| Compound | Case | Functional | Remark | Fermi contact term for ⁶⁹Ga [MHz] | ⁶⁹Ga anisotropic hyperfine parameter b (A∥ = a + 2b) [MHz] |
|---|---|---|---|---|---|
| wurtzite GaN | F interstitial defect next to Ga-site Sc, charge 0, spin 1/2, about Cs symmetry, nucleus: Ga with 4 N at 1.94 to 1.95 Å, 4.15 Å from the atom with the most spin, mean of 2 alike | r2SCAN on HSE06 geometries | this charge is never the stable one; the isotropic part lacks core polarization; in a test radical the isotropic part was over 25% off the all-electron value | -4.02 | 1.84 |